Computed values

Formula & Space group & Case & Method & Remark & Result & experimental value \\
\hline
Cu12 Ir1 Mg8 Rh3 & #166 & (02$\bar{2}$1) surface & r2SCAN & on (02−21), C next to Mg and Rh, H to Cu and Rh & dissociative chemisorption energy of CH$_4$ with fragments on neighbouring sites at the r²SCAN level 0.29 eV & - \\
Ta2 Zr1 & #194 & - & r2SCAN & - & mass per unit volume 12.51 g/cm³; ΔE vs. competing phases 62 meV per atom; atomization energy per atom 7.15 eV per atom; DOS at E$_F$ 1.54 per eV per atom & - \\
ReGaSi & Fdd2 & (113) surface & r2SCAN & may be polar & E$_{surf}$ 1.8 J/m² & - \\
O21 Pb1 Ta3 Y8 & #5 & - & r²SCANh & - & computed E$_{gap}$ with SO coupling 1.77 eV; ΔE vs. competing phases 18 meV per atom & - \\
N8 Si5 Sr2 & #62 & - & HSE06 & - & computed energy band gap 4.5 eV & N8 Si5 Sr2 (Pmn21): optical gap 4.4 eV (approximate, reflection spectrum) \\
B2 Cd1 O5 Sr1 & #15 & - & PBE0 & - & net magnetic moment μ 0.0 μB per atom & - \\
C4 Ca3 Ir1 & #12 & no spin & r²SCAN+rVV10 & - & V/N 16 A^3/atom & - \\
H10 Mg1 Rb2 Si2 Zn2 & #12 & - & r2SCAN & - & mass per unit volume 2.36 g/cm³; ΔE vs. competing phases 31 meV per atom; atomization energy per atom 2.44 eV per atom & - \\